orthorhombic La-Al-Sn compound La₆Al₂Sn in Immm
functional: r²SCAN
magnetic moment: 0.08 μB/atom

orthorhombic La-Mg-Pd compound LaMg₄Pd in Pmma
functional: r²SCAN
average volume per atom: 23.8 Å³/atom

cubic Zr-Co-Rh-Al compound ZrCoRhAl in F-43m
functional: r²SCAN
density of states at the Fermi level: 0.31 per eV per atom

monoclinic silver fluoride (Ag₂F₃) in C2/c
functional: r²SCAN shifted to the HSE06 gap
refractive index extrapolated to infinite wavelength: 2.17
optical permittivity ε_opt: 4.73
589 nm refractive index: 2.75
optical anisotropy Δn in the long-wavelength limit: 0.439
birefringence Δn at 589 nm: 0.928
absorption threshold for vertical transitions at α = 1 μm⁻¹: 2.35 eV

Sc2CuAg in P4/mmm
functional: r²SCAN
EFG V_zz (Sc): 0.19 ×10²¹ V/m²
Sc quadrupolar asymmetry parameter η_Q: 0.87
unsigned quadrupole coupling constant (QCC) of Sc: 1.01 MHz
Sc NQR frequency ν_NQR (highest line): 0.199 MHz
EFG V_zz (Cu): -0.29 ×10²¹ V/m²
Cu quadrupolar asymmetry parameter η_Q: 0.00

monoclinic thallium aluminum iodide (TlAlI₄) in P2₁/c
functional: r²SCAN+rVV10
effective mass of electrons: 1.20 m_e

triclinic C₃₂H₁₆I₂N₈Sn in P-1
functional: r²SCAN+rVV10
C–H nearest-neighbor distance: 1.08 angstrom
C–N nearest-neighbor distance: 1.33 angstrom
nearest-neighbour spacing d(C–C): 1.38 angstrom
Sn–N nearest-neighbor distance: 2.05 angstrom
Sn–I nearest-neighbor distance: 2.84 angstrom

cubic Rh-Pd compound Rh₇Pd in Fm-3m
functional: r²SCAN
plasma frequency ω_p: 7.86 eV
square root of the mean-square Fermi velocity: 4.61 ×10⁵ m/s
ρ_0λ product: 3.97 ×10⁻¹⁶ Ω m²